DFT results

Be₂Si₂As₃P (space group Pm, #6) / DFT-LDA (remark: doubtful: it includes the strain energy of another functional's geometry) / energy of mixing from BeSiP2 and BeSiAs2 in the Pmn21 structure: 2.463 meV/atom